First-principles data

| Formula | Method | γ_int [J m-2] |
|---|---|---|
| HfGa3/SiGe(100) interface | DFT-r2SCAN | 1.04 |
| VPt3/3C-SiC(100) interface | DFT-r2SCAN | 0.86 |
| ZrIr2 on Si(110) | DFT-r2SCAN | -0.05 |
| SrSi/O-terminated diamond(110) interface | DFT-r2SCAN | -1.55 |
| PdCu3/AlGaN2(0001) interface | DFT-r2SCAN | 1.48 |
| Ca5Ag3/Ge(111) interface | DFT-r2SCAN | -0.25 |
| VGe2/3C-SiC(100) interface | DFT-r2SCAN | 2.16 |
| Ti3SiC2/InGaAs2(001) interface | DFT-r2SCAN | -0.60 |